Simulation summary

Compound & System & Functional & Remark & Result \\
\hline
amorphous carbon-doped silicon oxide (SiCOH) with a methyl/Si molar ratio of two thirds (represented by Si$_{27}$C$_{18}$O$_{45}$H$_{54}$) & one CH4 molecule, at one cell's bottleneck, centred 1.77 Å from the nearest atom of the undisturbed glass, closest contact H to H 2.15 Å, at the transition state & r2SCAN+rVV10 & the glass is a bond-switching model; the gas only turns or shifts at the saddle; one of the path's saddles is unconfirmed, so the barrier may be too low; a lower path may be missing; the top is approximate, as no saddle converged & harmonic wavenumber of the guest with the glass held still (13th highest mode) 180 cm-1 \\
H$_{12}$Si$_{108}$ model of a-Si:H with 10% H & one Ar atom, at one cell's lowest site, centred 2.48 Å from the nearest atom of the undisturbed glass, closest contact Ar to H 2.63 Å, at rest & r2SCAN+rVV10 & a learned potential made the glass & harmonic wavenumber of the guest with the glass held still (highest mode) 110 cm-1; harmonic wavenumber of the guest with the glass held still (2nd highest mode) 70 cm-1; harmonic wavenumber of the guest with the glass held still (3rd highest mode) 40 cm-1 \\
hydrogenated amorphous silicon carbide (SiC:H) with 42% H (modelled as Si40C44H60) & one H2O molecule, at one cell's bottleneck, in a ring of 9 Si and 9 C atoms, centred 1.56 Å from the nearest atom of the undisturbed glass, closest contact H to H 1.46 Å, at the transition state & r2SCAN+rVV10 & the glass is a bond-switching model; a lower path may be missing & harmonic wavenumber of the guest with the glass held still (7th highest mode) 350 cm-1; harmonic wavenumber of the guest with the glass held still (8th highest mode) 240 cm-1 \\
methylated silica glass (SiCOH) with equal numbers of methyl groups and Si atoms (simulation cell Si$_{22}$C$_{22}$O$_{33}$H$_{66}$) & one CO2 molecule, at one cell's bottleneck, centred 1.25 Å from the nearest atom of the undisturbed glass, closest contact O to H 2.51 Å, at the transition state & r2SCAN+rVV10 & the glass is a bond-switching model; the gas only turns or shifts at the saddle; one of the path's saddles is unconfirmed, so the barrier may be too low & harmonic wavenumber of the guest with the glass held still (7th highest mode) 90 cm-1; harmonic wavenumber of the guest with the glass held still (8th highest mode) 80 cm-1 \\